formula  space group  theory  bulk modulus B [GPa]
CaCu2Al  #194  PET-OMat-S (machine-learned potential)  51
La2CoGaSb  #123  MACE-MPA-0 (machine-learned potential)  54
AgMg2GaS4  #121  GGA-PBEsol  64
AlB2P2Sb  P3m1  SevenNet-l3i5 (machine-learned potential)  85